Calculated properties

At the OFR2 level, CuNi<sub>4</sub>Sc (F-43m) shows a cell volume per atom of 12 A^3/atom.
At the r2SCAN+rVV10 level, Cr<sub>6</sub>GaP (Pm-3) shows a cell volume per atom of 11 A^3/atom.
According to PBEsol, AlLaSeTe (Pm) ([010] axis strained uniaxially by -1.5%) has a cell volume per atom of 26 A^3/atom.
According to PET-OMAD-S (machine-learned potential), AsIn<sub>2</sub>PS<sub>6</sub> (Pmmn) has a cell volume per atom of 23 A^3/atom.